Simulation summary

* InGaZnO₄ (amorphous, low density, 5.24 g/cm³), O atom (bonded to 3 In and 1 Zn; 3.10 Å from the defect) at an O vacancy holding one H (charge +1; as H on metal; the missing O was bonded to 1 In, 1 Ga and 1 Zn; nearest metals Ga at 1.5 Å, Zn at 2.4 Å, In at 3.3 Å, Zn at 3.4 Å and Zn at 3.4 Å): HSE06 on r²SCAN geometries (remark: such values missed their lab check; a learned potential made the glass) ¹⁷O NMR quadrupolar coupling parameter C_Q 5.40 MHz